DFT results

At the transition-state theory on ωB97M-V//r²SCAN+rVV10 level, the reaction O-H* + Co(iPr-amd)2 → O-Co(iPr-amd)* + HiPr-amd (first ligand exchange; iPr-amd = N,N'-diisopropylacetamidinato) on hydroxylated α-Al2O3(0001) surface (15.3 bridging OH nm⁻²) (A = 1.37 nm² per surface cell) (remark: r2SCAN+rVV10 missed its lab check on barriers; crowded by its periodic images; the products lie above the transition state) shows a log10 of the rate constant of crossing the barrier in s⁻¹ (from the adsorbed state, 100 °C) of 7.7, a log10 of the rate constant of crossing the barrier in s⁻¹ (from the adsorbed state, 200 °C) of 8.8, a log10 of the rate constant of crossing the barrier in s⁻¹ (from the adsorbed state, 300 °C) of 9.5 and a log10 of the rate constant of crossing the barrier in s⁻¹ (from the adsorbed state, 400 °C) of 10.0.

According to transition-state theory on HSE06-D3(BJ)//r²SCAN+rVV10, the ligand transfer O* + GeF4 → O-GeF3* + F*, which hands F to a top Zn atom (originally bonded to 3 O) on clean (10-10)-oriented slab of wurtzite ZnO (surface area of 1.34 nm² per cell) (remark: not checked against measurements; a higher saddle may lie on the way; the saddle covers only a later part of the step) has a log10 of the rate constant of crossing the barrier in s⁻¹ (from the adsorbed state, 150 °C) of 1.7, a log10 of the rate constant of crossing the barrier in s⁻¹ (from the adsorbed state, 250 °C) of 3.7 and a log10 of the rate constant of crossing the barrier in s⁻¹ (from the adsorbed state, 350 °C) of 5.0.

At the transition-state theory on r²SCAN+rVV10 level, the etch step (*O)SiF(CH3)2 + HF(g) + NH3(g) → *OH + NH3(g) + SiF2(CH3)2(g) (HF breaking the last Si-O back bond, with NH3 as the proton's relay) on hydroxylated α-cristobalite SiO2(101) (4.9 OH/nm², single silanols) (simulation cell of 1.63 nm²) (remark: this method missed its lab check on barriers; a barrierless path may exist; a higher saddle may lie on the way; a proton is already shared or passed in the adsorbed state; the products lie above the transition state) shows a log10 of the rate constant of crossing the barrier in s⁻¹ (from the adsorbed state, 25 °C) of -2.5, a log10 of the rate constant of crossing the barrier in s⁻¹ (from the adsorbed state, 250 °C) of 4.2 and a log10 of the rate constant of crossing the barrier in s⁻¹ (from the adsorbed state, 600 °C) of 7.7.

At the transition-state theory on HSE06-D3(BJ)//r²SCAN+rVV10 level, the reaction MeOH → OMe* + H* (dissociative adsorption) on clean rutile TiO2(110) (A = 1.15 nm² per surface cell) (remark: r2SCAN+rVV10 missed its lab check on barriers; sensitive to the slab's thickness) shows a log10 of the rate constant of crossing the barrier in s⁻¹ (from the adsorbed state, 100 °C) of 11.5, a log10 of the rate constant of crossing the barrier in s⁻¹ (from the adsorbed state, 200 °C) of 11.7, a log10 of the rate constant of crossing the barrier in s⁻¹ (from the adsorbed state, 300 °C) of 11.9 and a log10 of the rate constant of crossing the barrier in s⁻¹ (from the adsorbed state, 400 °C) of 12.0.

According to transition-state theory on HSE06-D3(BJ)//r²SCAN+rVV10, the reaction O-H* + O-Zr(NMe2)3* → (O)2Zr(NMe2)2* + HNMe2 (later ligand exchange; following O-H* + Zr(NMe2)4 → O-Zr(NMe2)3* + HNMe2; the grafted Zr is bonded to one O and two OH of the surface) on hydroxylated hexagonal La2O3(0001), with 10.0 OH per nm² (1.20 nm² cell) (remark: r2SCAN+rVV10 missed its lab check on barriers) has a log10 of the rate constant of crossing the barrier in s⁻¹ (100 °C) of 10.7, a log10 of the rate constant of crossing the barrier in s⁻¹ (200 °C) of 11.1, a log10 of the rate constant of crossing the barrier in s⁻¹ (300 °C) of 11.4 and a log10 of the rate constant of crossing the barrier in s⁻¹ (400 °C) of 11.6.

According to transition-state theory on HSE06-D3(BJ)//r²SCAN+rVV10, the ligand transfer F* + TiBr4 → Br* + TiFBr3, which hands Br to a top Ga atom (originally bonded to 3 F and 2 O) on fluorinated β-Ga2O3(010), with 11.6 F per nm² (1.37 nm² cell) (remark: r2SCAN+rVV10 missed its lab check on barriers; a higher saddle may lie on the way; the products lie above the transition state; the surface is metastable, as it has a lower form) has a log10 of the rate constant of crossing the barrier in s⁻¹ (from the adsorbed state, 150 °C) of 7.0, a log10 of the rate constant of crossing the barrier in s⁻¹ (from the adsorbed state, 250 °C) of 8.1 and a log10 of the rate constant of crossing the barrier in s⁻¹ (from the adsorbed state, 350 °C) of 8.8.

According to transition-state theory on RPBE//r²SCAN+rVV10, the reaction O-TiCl3* + H2O → O-TiCl2(OH)* + HCl (co-reactant's ligand exchange; following O-H* + TiCl4 → O-TiCl3* + HCl; the grafted Ti is bonded to two O and one OH of the surface) on hydroxylated monoclinic ZrO2(001) surface bearing 7.5 bridging OH per nm² (in-plane supercell area of 1.07 nm²) (remark: r2SCAN+rVV10 missed its lab check on barriers; a lower path may exist; the barrier may be largely the molecule's release from another site; this method's largest rise lies between other states) has a log10 of the rate constant of crossing the barrier in s⁻¹ (from the adsorbed state, 400 °C) of 3.0.

According to transition-state theory on RPBE//r²SCAN+rVV10, the reaction BCl* → B* + Cl* (decomposition of an adsorbed fragment; the group's Cl moves to a surface Ge atom that is bonded to its site) bridging neighbouring atoms of two dimers in one row (Si and Si) on otherwise clean Si0.5Ge0.5(001)-2×1, strained to the lattice of Si (−2.0%) (2.36 nm² cell) (remark: r2SCAN+rVV10 missed its lab check on barriers; a state with two lone dangling bonds may have a lower, spin-polarized form; one random arrangement of the alloy; the reference surface relaxed to a lower form) has a log10 of the rate constant of crossing the barrier in s⁻¹ (400 °C) of 3.2, a log10 of the rate constant of crossing the barrier in s⁻¹ (600 °C) of 5.4, a log10 of the rate constant of crossing the barrier in s⁻¹ (800 °C) of 6.8 and a log10 of the rate constant of crossing the barrier in s⁻¹ (1000 °C) of 7.7.

At the transition-state theory on HSE06-D3(BJ)//r²SCAN+rVV10 level, the reaction O-H* + O-ZnEt* → (O)2Zn* + C2H6 (later ligand exchange; following O-H* + ZnEt2 → O-ZnEt* + C2H6; the grafted Zn is bonded to one O and one OH of the surface) on rutile SnO2(110), hydroxylated with 4.7 terminal OH/nm² and 4.7 bridging OH/nm² (A = 1.29 nm² per surface cell) (remark: r2SCAN+rVV10 missed its lab check on barriers; sensitive to the slab's thickness) shows a log10 of the rate constant of crossing the barrier in s⁻¹ (100 °C) of 2.8, a log10 of the rate constant of crossing the barrier in s⁻¹ (200 °C) of 4.8, a log10 of the rate constant of crossing the barrier in s⁻¹ (300 °C) of 6.1 and a log10 of the rate constant of crossing the barrier in s⁻¹ (400 °C) of 7.0.

At the transition-state theory on rev-vdW-DF2//r²SCAN+rVV10 level, the reaction ZnEt2 → ZnEt* + Et* (dissociative adsorption) on pristine Ti(0001) surface (A = 1.19 nm² per surface cell) (remark: r2SCAN+rVV10 missed its lab check on barriers; its electronic state is in doubt; may bind too weakly, as it quenches the slab's magnetism in r2SCAN+rVV10; r2SCAN+rVV10's magnetism here may be an artefact) shows a log10 of the rate constant of crossing the barrier in s⁻¹ (from the adsorbed state, 100 °C) of 6.4, a log10 of the rate constant of crossing the barrier in s⁻¹ (from the adsorbed state, 200 °C) of 8.0, a log10 of the rate constant of crossing the barrier in s⁻¹ (from the adsorbed state, 300 °C) of 9.1 and a log10 of the rate constant of crossing the barrier in s⁻¹ (from the adsorbed state, 400 °C) of 9.8.

According to transition-state theory on HSE06-D3(BJ)//r²SCAN+rVV10, the reaction N-H* + PO(OMe)3 → N-PO(OMe)2* + MeOH (first ligand exchange) on β-Si3N4(0001) surface with 6.0 NH2/nm² and 6.0 NH/nm² (in-plane supercell area of 1.50 nm²) (remark: r2SCAN+rVV10 missed its lab check on barriers) has a log10 of the rate constant of crossing the barrier in s⁻¹ (from the adsorbed state, 100 °C) of -10.5, a log10 of the rate constant of crossing the barrier in s⁻¹ (from the adsorbed state, 200 °C) of -5.8, a log10 of the rate constant of crossing the barrier in s⁻¹ (from the adsorbed state, 300 °C) of -2.7 and a log10 of the rate constant of crossing the barrier in s⁻¹ (from the adsorbed state, 400 °C) of -0.5.

At the transition-state theory on r²SCAN+rVV10 level, the reaction C (second layer) + Si (top layer) → C (top layer) + Si (second layer) (direct exchange between the top two layers; the two bonded atoms swap places directly, with no adatom or vacancy to help) on clean silicon (001) surface with a 2×1 reconstruction (A = 2.36 nm² per surface cell) (remark: not checked against measurements; a bare dimer is flat rather than buckled in some state; a structure isn't fully relaxed; its electronic state is in doubt; the reference surface relaxed to a lower form) shows a log10 of the rate constant of crossing the barrier in s⁻¹ (400 °C) of -0.4, a log10 of the rate constant of crossing the barrier in s⁻¹ (600 °C) of 2.8, a log10 of the rate constant of crossing the barrier in s⁻¹ (800 °C) of 4.8 and a log10 of the rate constant of crossing the barrier in s⁻¹ (1000 °C) of 6.1.

At the transition-state theory on r²SCAN+rVV10 level, the etch step Br2(g) → Br (on 1 In) + Br (on 1 P) (Br2 breaking its Br-Br bond) on clean InP(110) surface (surface area of 1.47 nm² per cell) (remark: not checked against measurements; the saddle may be that of another motion) shows a log10 of the rate constant of crossing the barrier in s⁻¹ (from the adsorbed state, 25 °C) of 10.7, a log10 of the rate constant of crossing the barrier in s⁻¹ (from the adsorbed state, 250 °C) of 11.4 and a log10 of the rate constant of crossing the barrier in s⁻¹ (from the adsorbed state, 600 °C) of 11.7.

According to transition-state theory on HSE06-D3(BJ)//r²SCAN+rVV10 with a ωB97M-V cluster correction, the reaction Si-H* + AlH3(NMe3) → Si-AlH2(NMe3)* + H2 (ligand exchange on a hydrogen-ended surface) on H-saturated Si(100)-2×1 (two H per dimer, one on each Si) (in-plane supercell area of 1.18 nm²) (remark: not checked against measurements) has a log10 of the rate constant of crossing the barrier in s⁻¹ (from the adsorbed state, 100 °C) of -7.3, a log10 of the rate constant of crossing the barrier in s⁻¹ (from the adsorbed state, 200 °C) of -3.0, a log10 of the rate constant of crossing the barrier in s⁻¹ (from the adsorbed state, 300 °C) of -0.3 and a log10 of the rate constant of crossing the barrier in s⁻¹ (from the adsorbed state, 400 °C) of 1.7.

At the transition-state theory on r²SCAN+rVV10 level, the etch step *TaBr + *Br → TaBr2(g) (the Ta is an adatom, and takes Br from the terrace) on Ta(110) with 0.8 Br per nm² on its terrace (1.23 nm² cell) (remark: not checked against measurements; the products lie above the transition state) shows a log10 of the rate constant of crossing the barrier in s⁻¹ (25 °C) of 0.9, a log10 of the rate constant of crossing the barrier in s⁻¹ (250 °C) of 5.9 and a log10 of the rate constant of crossing the barrier in s⁻¹ (600 °C) of 8.5.

At the transition-state theory on rev-vdW-DF2//r²SCAN+rVV10 level, the etch step (*Ge)SiH2Cl + HF(g) + H2O(g) → *GeH + H2O(g) + SiH2ClF(g) (HF breaking the last Si-Ge back bond, with H2O as the proton's relay) on (111) surface of germanium with every outermost atom terminated by a single hydrogen atom (simulation cell of 1.25 nm²) (remark: r2SCAN+rVV10 missed its lab check on barriers) shows a log10 of the rate constant of crossing the barrier in s⁻¹ (from the adsorbed state, 25 °C) of -4.0, a log10 of the rate constant of crossing the barrier in s⁻¹ (from the adsorbed state, 250 °C) of 1.7 and a log10 of the rate constant of crossing the barrier in s⁻¹ (from the adsorbed state, 600 °C) of 4.5.

According to transition-state theory on ωB97M-V//r²SCAN+rVV10, the reaction H* + H* → H2(g) (recombinative desorption) at two bonded surface atoms (In-H and N-H) on otherwise clean InN(11-20) surface (A = 1.40 nm² per surface cell) (remark: r2SCAN+rVV10 missed its lab check on barriers) has a log10 of the rate constant of crossing the barrier in s⁻¹ (400 °C) of -3.9, a log10 of the rate constant of crossing the barrier in s⁻¹ (550 °C) of -0.8 and a log10 of the rate constant of crossing the barrier in s⁻¹ (700 °C) of 1.4.

According to transition-state theory on HSE06-D3(BJ)//r²SCAN+rVV10, the reaction N-AlMe2* + NH2 → N-AlMe(CH2)* + NH3 (hydrogen abstraction by a radical; following N-H* + AlMe3 → N-AlMe2* + CH4; the grafted Al is bonded to one N and one NH2 of the surface) on AlN(10-10) with NH2 and H coadsorbed on all surface Al and N sites, respectively (one per site) (in-plane supercell area of 0.93 nm²) (remark: not checked against measurements) has a log10 of the rate constant of crossing the barrier in s⁻¹ (from the adsorbed state, 300 °C) of 10.1 and a log10 of the rate constant of crossing the barrier in s⁻¹ (from the adsorbed state, 400 °C) of 10.4.

At the transition-state theory on RPBE//r²SCAN+rVV10 level, the reaction OH* + H2S → SH* + H2O (surface group's replacement) on hydroxylated bixbyite In2O3(111) (3.4 bridging OH nm⁻²) (A = 1.78 nm² per surface cell) (remark: not checked against measurements; a barrierless path may exist; the product isn't quite the equation's; the saddle may be that of another motion) shows a log10 of the rate constant of crossing the barrier in s⁻¹ (from an intermediate, 100 °C) of 9.4, a log10 of the rate constant of crossing the barrier in s⁻¹ (from an intermediate, 200 °C) of 10.0, a log10 of the rate constant of crossing the barrier in s⁻¹ (from an intermediate, 300 °C) of 10.4 and a log10 of the rate constant of crossing the barrier in s⁻¹ (from an intermediate, 400 °C) of 10.6.

At the transition-state theory on r²SCAN+rVV10 level, the reaction O-AlMe2* + H2O → O-AlMe(OH)* + CH4 (co-reactant's ligand exchange; following O-H* + AlMe3 → O-AlMe2* + CH4; the grafted Al is bonded to one O and one OH of the surface) on a-Ta2O5 surface with an areal OH density of 4.7 × 10¹⁴ cm⁻² (in-plane supercell area of 1.27 nm²) (remark: this method missed its lab check on barriers; a lower path may exist; one patch of a glass that a learned potential made) shows a log10 of the rate constant of crossing the barrier in s⁻¹ (from the adsorbed state, 400 °C) of 5.1.

According to transition-state theory on HSE06-D3(BJ)//r²SCAN+rVV10, the reaction O-H* + Si3H8 → O-SiH2(SiH3)* + SiH4 (first ligand exchange) on monoclinic HfO2(-111) bearing 2.3 terminal OH and 2.3 bridging OH per nm² (hydroxylated) (in-plane supercell area of 1.31 nm²) (remark: r2SCAN+rVV10 missed its lab check on barriers) has a log10 of the rate constant of crossing the barrier in s⁻¹ (from the adsorbed state, 400 °C) of 6.4.

At the transition-state theory on r²SCAN+rVV10 level, the etch step *PdCl + *Cl → PdCl2(g) (the Pd is an adatom, and takes Cl from the terrace) on (111) surface of palladium carrying 3.8 Cl per nm² on the terrace (surface area of 1.05 nm² per cell) (remark: not checked against measurements; r2SCAN+rVV10's magnetism here may be an artefact; the products lie above the transition state; the saddle may be that of another motion) shows a log10 of the rate constant of crossing the barrier in s⁻¹ (25 °C) of 11.4, a log10 of the rate constant of crossing the barrier in s⁻¹ (250 °C) of 11.8 and a log10 of the rate constant of crossing the barrier in s⁻¹ (600 °C) of 12.0.

According to transition-state theory on rev-vdW-DF2//r²SCAN+rVV10, the etch step *Ga + *AsH + HF(g) + HF(g) → *Ga-F + *AsH-H + HF(g) (HF splitting its H-F bond over Ga and AsH, with a second HF as the proton's relay) on GaAs(100)-(2×2), ending in As dimers with one H each (surface area of 1.28 nm² per cell) (remark: not checked against measurements) has a log10 of the rate constant of crossing the barrier in s⁻¹ (from the adsorbed state, 25 °C) of -2.4, a log10 of the rate constant of crossing the barrier in s⁻¹ (from the adsorbed state, 250 °C) of 3.8 and a log10 of the rate constant of crossing the barrier in s⁻¹ (from the adsorbed state, 600 °C) of 7.2.

According to transition-state theory on RPBE//r²SCAN+rVV10, the reaction H* + H* → H2(g) (recombinative desorption) at two bonded surface atoms (Al-H and Sb-H) on otherwise clean AlSb(110) (1.61 nm² cell) (remark: r2SCAN+rVV10 missed its lab check on barriers) has a log10 of the rate constant of crossing the barrier in s⁻¹ (400 °C) of 6.6, a log10 of the rate constant of crossing the barrier in s⁻¹ (550 °C) of 7.8 and a log10 of the rate constant of crossing the barrier in s⁻¹ (700 °C) of 8.6.

At the transition-state theory on r²SCAN+rVV10 level, the reaction Ga(C2H5)3(g) → Ga(C2H5)2* + C2H5* (dissociative adsorption; Ga(C2H5)2 goes to the Sb atom and C2H5 to the In atom) at two bonded surface atoms (bare In and bare Sb) on InSb(110) clean surface (A = 1.80 nm² per surface cell) (remark: this method missed its lab check on barriers) shows a log10 of the rate constant of crossing the barrier in s⁻¹ (from the adsorbed state, 300 °C) of 9.8, a log10 of the rate constant of crossing the barrier in s⁻¹ (from the adsorbed state, 400 °C) of 10.1 and a log10 of the rate constant of crossing the barrier in s⁻¹ (from the adsorbed state, 500 °C) of 10.4.

At the transition-state theory on HSE06-D3(BJ)//r²SCAN+rVV10 level, the reaction O-H* + Ti(NMe2)4 → O-Ti(NMe2)3* + HNMe2 (first ligand exchange) on hydroxylated bixbyite Y2O3(111) (3.1 bridging OH nm⁻²) (A = 1.94 nm² per surface cell) (remark: r2SCAN+rVV10 missed its lab check on barriers; a higher saddle may lie on the way; other bonds change too) shows a log10 of the rate constant of crossing the barrier in s⁻¹ (from the adsorbed state, 100 °C) of -2.0, a log10 of the rate constant of crossing the barrier in s⁻¹ (from the adsorbed state, 200 °C) of 1.3, a log10 of the rate constant of crossing the barrier in s⁻¹ (from the adsorbed state, 300 °C) of 3.3 and a log10 of the rate constant of crossing the barrier in s⁻¹ (from the adsorbed state, 400 °C) of 4.8.

At the transition-state theory on HSE06-D3(BJ)//r²SCAN+rVV10 level, the ligand transfer F* + In(CH3)3 → CH3* + InF(CH3)2, which hands CH3 to a top Hf atom (originally bonded to 6 F) on (100) HfF4 (surface area of 1.52 nm² per cell) (remark: r2SCAN+rVV10 missed its lab check on barriers; the products lie above the transition state) shows a log10 of the rate constant of crossing the barrier in s⁻¹ (from the adsorbed state, 150 °C) of 11.5, a log10 of the rate constant of crossing the barrier in s⁻¹ (from the adsorbed state, 250 °C) of 11.7 and a log10 of the rate constant of crossing the barrier in s⁻¹ (from the adsorbed state, 350 °C) of 11.9.

According to transition-state theory on rev-vdW-DF2//r²SCAN+rVV10, the reaction Pt(MeCp)Me3 → Pt(MeCp)Me2* + Me* (dissociative adsorption) on pristine Al(111) surface (A = 1.10 nm² per surface cell) (remark: r2SCAN+rVV10 missed its lab check on barriers; a barrierless path may exist; a higher saddle may lie on the way; a lower path may exist) has a log10 of the rate constant of crossing the barrier in s⁻¹ (from the adsorbed state, 100 °C) of 10.7, a log10 of the rate constant of crossing the barrier in s⁻¹ (from the adsorbed state, 200 °C) of 11.2, a log10 of the rate constant of crossing the barrier in s⁻¹ (from the adsorbed state, 300 °C) of 11.6 and a log10 of the rate constant of crossing the barrier in s⁻¹ (from the adsorbed state, 400 °C) of 11.9.